Calculated properties

With SevenNet-0 (machine-learned potential), we obtain for Al4 Mo2 Sc1 (space group I4/mmm) (remark: without LO-TO splitting) a highest Γ-point phonon frequency of 331 cm⁻¹.
Calculations on Mg2Cu3Si (space group R-3m) with HSE06 hybrid DFT (remark: without LO-TO splitting) yield a highest Γ-point phonon frequency of 368 cm⁻¹.
Calculations on Lu3Ni2O6 (space group I4/mmm) with PET-OMat-S (machine-learned potential) (remark: without LO-TO splitting) yield a highest Γ-point phonon frequency of 661 cm⁻¹.
With DFT-LDA, we obtain for In1 Pd3 (space group Pm-3m) (+1% uniaxial strain along [001]) (remark: without LO-TO splitting) a highest Γ-point phonon frequency of 213 cm⁻¹.
Calculations on Ti3Zn2Cd (space group Cmmm) (on the lattice of Ti3Zn2Ga) with MACE-MPA-0 (machine-learned potential) (remark: without LO-TO splitting) yield a highest Γ-point phonon frequency of 265 cm⁻¹.
Calculations on Mg2SeTe (space group P4/mmm) with PET-MAD-S 1.6 (machine-learned potential) (remark: without LO-TO splitting) yield a highest Γ-point phonon frequency of 238 cm⁻¹.
Calculations on In2Al2PSbAs2 (space group Pm) with PET-OMat-S (machine-learned potential) (remark: without LO-TO splitting) yield a highest Γ-point phonon frequency of 368 cm⁻¹.
Calculations on Mn1 O1 Zr3 (space group Pm-3m) (-1% uniaxial strain along [110]) with CHGNet 0.3.0 (machine-learned potential) (remark: without LO-TO splitting) yield a highest Γ-point phonon frequency of 478 cm⁻¹.
Calculations on H4 K1 Po4 Rb3 (space group Imm2) with DFT (PBEsol) (remark: without LO-TO splitting) yield a highest Γ-point phonon frequency of 3962 cm⁻¹.
With PET-MAD-S 1.6 (machine-learned potential), we obtain for Al1 In4 P1 Sb4 (space group R3m) (remark: without LO-TO splitting) a highest Γ-point phonon frequency of 312 cm⁻¹.
With DFT-LDA, we obtain for In3AlSbAs3 (space group Pmm2) (remark: without LO-TO splitting) a highest Γ-point phonon frequency of 328 cm⁻¹.
Calculations on MgNiCuZn (space group F-43m) with DFT (PBEsol) (remark: without LO-TO splitting) yield a highest Γ-point phonon frequency of 314 cm⁻¹.